First-principles data

* tetragonal Hf₀.₅Zr₀.₅O₂ (P42/nmc) whose cation sites are 6.25% Gd and 3.12% Ce and whose O sites are 1.56% vacant for charge compensation, zero external stress, random alloy modelled by one Zr₁₅Hf₁₄Gd₂CeO₆₃ SQS: HSE06 (remark: not checked against measurements) mean optical dielectric constant 4.59
* (Y, Mo) co-doped monoclinic ZrO₂ (P21/c) with 12.5% Y and 6.25% Mo on the cation sites, zero external stress, random alloy modelled by one Zr₂₆Y₄Mo₂O₆₄ SQS: PBEsol (remark: not checked against measurements) mean optical dielectric constant 5.46